First-principles data

Crystal; Theory; Poisson's ratio (Voigt–Reuss–Hill average); vL (polycrystal) [km/s]; Shear sound speed (polycrystalline) [km/s]; Debye temperature from elastic constants [K]
B2 LiMg; vdW-DF; 0.210; 6.272; 3.802; 456.3
half-Heusler TiNiGe; PET-OMat-S (machine-learned potential); 0.272; 6.161; 3.448; 462.0